Q: What does derived from the RPA on the spins' coupling (on r²SCAN+U's orbitals) give for Fe₂Sc₂OF₁₀ (Fmmm, No. 69)?
A: The lead of the best antiparallel order over parallel spins by the RPA is 246 meV per magnetic atom.

Q: What does derived from the RPA on the spins' coupling (on r²SCAN+U's orbitals) give for VTe (P63/mmc)?
A: The lead of the best antiparallel order over parallel spins by the RPA is 140 meV per magnetic atom.

Q: What does derived from the RPA on the spins' coupling (on r²SCAN+U's orbitals) give for Bi₃FeO₆ (Cmc2₁, No. 36) (remark: too small to rank the orders)?
A: The lead of the best antiparallel order over parallel spins by the RPA is 4 meV per magnetic atom.

Q: What does derived from the RPA on the spins' coupling (on r²SCAN+U's orbitals) give for AlVMoO₄ (Imma, No. 74)?
A: The lead of the best antiparallel order over parallel spins by the RPA is 445 meV per magnetic atom.